{"compound": "rhombohedral WLiO₃", "space_group": "R3c, #161", "method": "r²SCAN", "cell volume per atom [Å³ per atom]": 10}
{"compound": "Th4Ge3", "space_group": "I-43d", "method": "r²SCAN", "G [GPa]": 38.8, "Young's modulus [GPa]": 101}
{"compound": "trigonal Sn₂Ta₁₃C₁₂", "space_group": "P3̄m1, #164", "method": "r²SCAN", "total magnetic moment per atom [Bohr magnetons per atom]": 0.0}
{"compound": "rhombohedral Ta₅Hf₂Ge₂C₆", "space_group": "R3̄m, #166", "method": "r2SCAN+rVV10", "ρ_calc [g/cm3]": 12.76, "E_coh per atom [eV per atom]": 8.00, "density of states at the Fermi level [per eV per atom]": 0.259}